DFT results

Formula	System	Functional	Remark	Vineyard attempt frequency [THz]	Magnitude of the saddle's imaginary frequency [THz]
the Al adatom on Al-terminated θ-CuAl2(001)	ideal cut, lowest-energy termination	DFT-r2SCAN	not checked against measurements	8.0	1.4